| Compound | Symmetry | System | Functional | Remark | Result |
|---|---|---|---|---|---|
| In3Ga4PAs6 | P1 | neutral Ga vacancy (site 4 of 4), 28-atom cell | r2SCAN meta-GGA | - | average outward relaxation of the first-neighbor shell around the defect -0.180 Å; maximum host-atom displacement 0.399 Å |
| ZrTiFe2 | P4/mmm, tetragonal | neutral vacancy on the zirconium sublattice (V(Zr)), simulation box of 32 atoms | r2SCAN meta-GGA | doubtful: the result may have an error that comes from the set-up or the analysis | average outward relaxation of the first-neighbor shell around the defect -0.032 Å |
| PbSn2HgTe4 | P2/m | neutral Pb-on-Hg antisite, 32-atom cell | r2SCAN meta-GGA | - | average outward relaxation of the first-neighbor shell around the defect 0.061 Å; maximum host-atom displacement 0.126 Å |
| TiCoAl | Cmcm, orthorhombic | neutral titanium antisite on the aluminum site (Ti(Al)), simulation box of 36 atoms | r2SCAN meta-GGA | - | average outward relaxation of the first-neighbor shell around the defect -0.012 Å; maximum host-atom displacement 0.135 Å |
| ScRhCoIn | F-43m, cubic | neutral scandium antisite on the rhodium site (Sc(Rh)), simulation box of 32 atoms | r2SCAN meta-GGA | - | average outward relaxation of the first-neighbor shell around the defect 0.103 Å; maximum host-atom displacement 0.125 Å |
| RhPdCuIn | F-43m | neutral Rh-on-Cu antisite, 32-atom cell | r2SCAN meta-GGA | - | average outward relaxation of the first-neighbor shell around the defect 0.032 Å; maximum host-atom displacement 0.047 Å |
| Fe6Ge2P | P-62m | neutral Ge vacancy, 27-atom cell | DFT (PBEsol) | - | average outward relaxation of the first-neighbor shell around the defect -0.097 Å; maximum host-atom displacement 0.129 Å |
| TlCdCrCl6 | P312, trigonal | neutral cadmium antisite on the chlorine site (Cd(Cl)), simulation box of 27 atoms | r2SCAN meta-GGA | - | average outward relaxation of the first-neighbor shell around the defect 0.013 Å; maximum host-atom displacement 0.590 Å |
| CaPd2SiP | I4mm, tetragonal | neutral vacancy on the silicon sublattice (V(Si)), simulation box of 25 atoms | r2SCAN meta-GGA | - | average outward relaxation of the first-neighbor shell around the defect 0.127 Å; maximum host-atom displacement 0.159 Å |
| ZrRhPdAl | I-4m2 | neutral Pd-on-Rh antisite, 32-atom cell | r2SCAN meta-GGA | - | average outward relaxation of the first-neighbor shell around the defect 0.018 Å; maximum host-atom displacement 0.033 Å |
| Ba2Pt6SnGe | C2/m, monoclinic | neutral vacancy on the barium sublattice (V(Ba)), simulation box of 30 atoms | r2SCAN meta-GGA | - | average outward relaxation of the first-neighbor shell around the defect -0.009 Å; maximum host-atom displacement 0.150 Å |
| LaPO4 | P21/c | neutral O vacancy (site 3 of 4), 24-atom cell | r2SCAN meta-GGA | - | average outward relaxation of the first-neighbor shell around the defect -0.248 Å; maximum host-atom displacement 0.254 Å |
| calcite-type ytterbium orthoborate | - | neutral vacancy on the ytterbium sublattice (V(Yb)), simulation box of 40 atoms | r2SCAN meta-GGA | - | average outward relaxation of the first-neighbor shell around the defect 0.137 Å; maximum host-atom displacement 0.145 Å |
| HfWTi2O8 | C2/m, monoclinic | neutral tungsten antisite on the titanium site (W(Ti)), simulation box of 36 atoms | r2SCAN meta-GGA | - | average outward relaxation of the first-neighbor shell around the defect 0.013 Å; maximum host-atom displacement 0.055 Å |
| Hf2TiPd4As4 | P1 | neutral Pd-on-Hf antisite (15-fold site), 33-atom cell | r2SCAN meta-GGA | - | average outward relaxation of the first-neighbor shell around the defect -0.010 Å; maximum host-atom displacement 0.124 Å |
| RbK2SbBr6 | R3, rhombohedral | neutral vacancy on the antimony sublattice (V(Sb)), simulation box of 40 atoms | r2SCAN meta-GGA | - | average outward relaxation of the first-neighbor shell around the defect -0.127 Å; maximum host-atom displacement 0.711 Å |